Crystal  Symmetry  System  Method  Calculated band gap [eV]  experiment
Ga$_2$Ni$_4$FeMn  No. 123  uniaxial [001] strain of +1%  AM05  0.00  -
ZrBaAs$_2$  No. 194  -  BLYP  0.00  -
SrLi$_2$Hg$_2$P$_2$  No. 166  -  hybrid DFT (HSE06)  0.00  -
AlIn$_3$NAs$_3$  No. 156  +1.2% isotropic strain within the (0001) plane  r²SCANh  0.22  -
TeO$_2$  No. 46  -  hybrid DFT (HSE06)  4.00  TeO2 (amorphous): optical gap = 3.44 eV
AlCu$_3$Ir$_4$  No. 139  -  DFT (r2SCAN)  0.00  -
C$_{32}$H$_{22}$O$_2$  No. 14  -  HSE06+D3  2.34  -
C$_4$H$_7$BrINTe$_2$  No. 9  external pressure of 3 GPa  hybrid DFT (HSE06)  2.30  -
Fe$_2$TiGe  No. 225  cell parameters taken from HfFe$_2$Ge  DFT (LDA)  0.00  -
CdSnSeTe  Amm2  -  hybrid DFT (HSE06)  0.00  -
GaMnVC  No. 164  -  DFT (PBEsol)  0.00  -
Sn$_2$Pd$_3$Ni$_5$Sr$_4$Ge$_6$  No. 42  -  hybrid DFT (HSE06)  0.00  -